Compound; Symmetry; Case; Functional; Remark; Result
Bi2CuFeAg2O8; P-4, tetragonal; -; r2SCAN; -; lowest optical phonon at the zone centre (negative if imaginary) -144.1 cm⁻¹
Cu2LaO4; I4_1/a, tetragonal; -; PBEsol; -; lowest optical phonon at the zone centre (negative if imaginary) 128.6 cm⁻¹
Al3AgIn4; P4/mmm, tetragonal; -; PBEsol; -; lowest optical phonon at the zone centre (negative if imaginary) 26.38 cm⁻¹
ScAuSe2; P3m1, trigonal; -; PBEsol+U; -; lowest optical phonon at the zone centre (negative if imaginary) 29.57 cm⁻¹
PdIrCa; Imma, orthorhombic; -; PET-OMat-S (machine-learned potential); -; lowest optical phonon at the zone centre (negative if imaginary) 79.86 cm⁻¹
Bi3Hg4Rb; P4/mmm, tetragonal; -; SevenNet-l3i5 (machine-learned potential); -; lowest optical phonon at the zone centre (negative if imaginary) 12.29 cm⁻¹
elemental silicon (Si); C2/m, monoclinic; -; PET-MAD-S 1.6 (machine-learned potential); -; lowest optical phonon at the zone centre (negative if imaginary) 124.2 cm⁻¹
MnPt6In; P4/mmm; -; PET-OMat-S (machine-learned potential); -; lowest optical phonon at the zone centre (negative if imaginary) 71.20 cm⁻¹
La4PdO8; Cmmm; -; PBEsol; -; "lowest optical phonon at the zone centre (negative if imaginary) -153.0 cm⁻¹; mean electronic relative permittivity 6.238; long-wavelength refractive index (mean over directions) 2.498"
Pt10Pd4CoFe; C2/m, monoclinic; -; EAM (force field); -; lowest optical phonon at the zone centre (negative if imaginary) 50.74 cm⁻¹
InAl3N3Sb; Cm; -; r2SCAN; -; lowest optical phonon at the zone centre (negative if imaginary) 53.91 cm⁻¹
C7H4F2Se; P2_1/m, monoclinic; at 0.5 GPa; r²SCAN+D3(BJ); doubtful: the cell isn't fully relaxed; lowest optical phonon at the zone centre (negative if imaginary) 25.11 cm⁻¹